Calculated properties

At the transition-state theory on ωB97M-V//r2SCAN+rVV10 level, the reaction [C2H5S]* + HfCl4 → Cl* + [C2H5S]HfCl3 at a full inhibitor layer of ethanethiol (bound by EtSH + OH* → C2H5S* + H2O; 3.3 per nm²), less one molecule per cell, on a-HfO₂ (6.7 OH/nm²) (A = 1.19 nm², P = 10 Pa) (remark: not checked against measurements; from a constrained structure, not a true saddle; in the adsorbed product the ligand only bridges to the surface; one patch of a glass that a learned potential made; the true top may be higher; with estimated vibrations) shows a lg(k_rev/s⁻¹), T = 250 °C of 7.5. At the transition-state theory on rev-vdW-DF2//r2SCAN+rVV10 level, the reaction Hf(OtBu)4 → C16H35HfO4* + H* (by C-H scission; Hf(OtBu)4 = tetrakis(tert-butoxo)hafnium) at a full inhibitor layer of bis(dimethylamino)dimethylsilane (bound by SiMe2(NMe2)2 → SiC4H12N* + C2H6N*; 1.3 per nm²), less one molecule per cell, on bare W(110) surface (A = 1.48 nm², P = 10 Pa) (remark: not checked against measurements; with estimated vibrations) shows a lg(k_rev/s⁻¹), T = 250 °C of 2.0 and a log10 of the reactive sticking probability at 250 °C of -10.2. At the transition-state theory on r2SCAN+rVV10 level, the reaction Ru(EtCp)2 → C14H17Ru* + H* (by C-H scission, on the surface's metal atoms; Ru(EtCp)2 = bis(ethylcyclopentadienyl)ruthenium) at a full inhibitor layer of acetylacetone (enol) (bound by Hacac → C5H7O2* + ½ H2; 3.4 per nm²), less one molecule per cell, on TiN (100), bare (A = 1.78 nm², P = 10 Pa) (remark: not checked against measurements; a product has no bond to the surface, and might desorb; its electronic state is in doubt; with estimated vibrations) shows a lg(k_rev/s⁻¹), T = 250 °C of 9.5. At the transition-state theory on optB88-vdW//r2SCAN+rVV10 level, the reaction C2F3O* → CF3* + CO* at a full inhibitor layer of CF3COOH (bound by CF3COOH → C2OF3* + O* + ½ H2; 3.9 per nm²) on bare Mo(110) surface (1.54 nm² surface unit cell) (remark: r2SCAN+rVV10 missed its lab check on layers' densities and losses; the products may lie far above their lowest places) shows a lg(k_rev/s⁻¹), T = 250 °C of 8.8. At the transition-state theory on r2SCAN+rVV10 level, the reaction Hf(NMe2)4 → C8H23HfN4* + H* (by C-H scission; Hf(NMe2)4 = tetrakis(dimethylamido)hafnium) at a full inhibitor layer of 1,3-dimethylimidazol-2-ylidene (bound by IMe → C5H7N2* + ½ H2; 3.8 per nm²) on bare Ru(0001) surface (A = 1.57 nm², P = 10 Pa) (remark: not checked against measurements; a higher saddle may lie on the way; a product has no bond to the surface, and might desorb; with estimated vibrations) shows a lg(k_rev/s⁻¹), T = 250 °C of -3.9. At the transition-state theory on rev-vdW-DF2//r2SCAN+rVV10 level, the reaction HfCl4 → HfCl3* + Cl* on a-Al₂O₃ surface covered with fluorine at 7.2 atoms/nm² (A = 1.11 nm², P = 10 Pa) (remark: this method missed its lab check on sticking probabilities; an unconfirmed saddle; one patch of a glass that a learned potential made; the slab has a lower form; with estimated vibrations) shows a lg(k_rev/s⁻¹), T = 250 °C of 7.8.